{"compound": "an extra Co atom in amorphous Si2N2O", "system": "Fermi level at mid-gap", "method": "HSE06 on r2SCAN geometries", "remark": "not checked against measurements; a learned potential made the glass; the guest binds to a flaw of the glass in some cells", "most stable charge state [e]": 0.00}
{"compound": "one extra La atom in amorphous SiC:H containing 42% H", "system": "Fermi level at mid-gap", "method": "r2SCAN+rVV10 on r2SCAN geometries", "remark": "not checked against measurements; the glass is a bond-switching model", "most stable charge state [e]": 1}
{"compound": "Cu atom dissolved interstitially in amorphous Zr2Al2O7", "system": "Fermi level at mid-gap", "method": "DD-PBE0 on r2SCAN geometries", "remark": "not checked against measurements; a learned potential made the glass", "most stable charge state [e]": 1}
{"compound": "Sc atom dissolved interstitially in amorphous Si3N4", "system": "Fermi level at mid-gap", "method": "DD-PBE0 on r2SCAN geometries", "remark": "not checked against measurements; a learned potential made the glass; the guest binds to a flaw of the glass in some cells", "most stable charge state [e]": 1}
{"compound": "K atom dissolved interstitially in amorphous GeO2", "system": "Fermi level at mid-gap", "method": "r2SCAN+rVV10 on r2SCAN geometries", "remark": "not checked against measurements; a learned potential made the glass", "most stable charge state [e]": 1}
{"compound": "interstitial Rb in OSG (SiCOH) (a quarter of bridging linkages CH2)", "system": "Fermi level at mid-gap", "method": "HSE06 on r2SCAN geometries", "remark": "not checked against measurements; the glass is a bond-switching model", "most stable charge state [e]": 1}
{"compound": "SiC", "space_group": "P63mc", "system": "Si vacancy in the core of the Si-core 90° partial of Shockley type on the basal plane, 4H polytype, Burgers vector 1/3⟨1-100⟩, line along ⟨11-20⟩, glide plane (0001), core structure: glide set, with the single-period reconstruction, one defect per 12.3 Å of line", "method": "HSE06 on r2SCAN geometries", "remark": "not checked against measurements; a neighbour fills the vacancy at the core or in the bulk", "stable q (core site, EF − EV = Eg/2) [e]": 1, "ground-state charge of the defect in bulk material away from the dislocation, EF at the middle of the band gap [e]": 1, "Fermi level above the bulk VBM at which the defect at the core changes between charge states +2 and +1 [eV]": 1.13, "Fermi level above the bulk VBM at which the defect at the core changes between charge states +1 and 0 [eV]": 1.62, "Fermi level above the bulk VBM at which the defect at the core changes between charge states 0 and -1 [eV]": 2.25, "(+2/+1) transition level above the bulk valence band maximum for the defect in bulk material [eV]": 1.31}
{"compound": "low-density a-SiO2 with one extra Al atom", "system": "Fermi level at mid-gap", "method": "DD-PBE0 on r2SCAN geometries", "remark": "not checked against measurements; the glass is a bond-switching model; a higher charge may be more stable", "most stable charge state [e]": 1}